DFT results

Crystal & System & Theory & Remark & Harmonic O-H stretch wavenumber [cm-1] & O-H bond length [Å] & Bader charge of H [e] \\
\hline
interstitial H in amorphous InGaZnO4 of low density (4.75 g/cm³) & charge +1, as a hydroxyl whose O is bonded to Ga at 1.87 Å, Ga at 1.90 Å, with the next O 1.7 Å from H & r²SCAN & a learned potential made the glass; this method's wavenumbers just missed their lab check & 3018 & 1.000 & 0.64 \\